| crystal | space group | theory | result |
|---|---|---|---|
| K2AgVS4 | Fddd, No. 70 | HSE06+D3 | formation energy -1.04 eV per atom |
| hedenbergite (CaFeSi2O6) | - | optB88-vdW | elastic constant C33 244 GPa; elastic constant C44 52.3 GPa; elastic constant C66 67.0 GPa |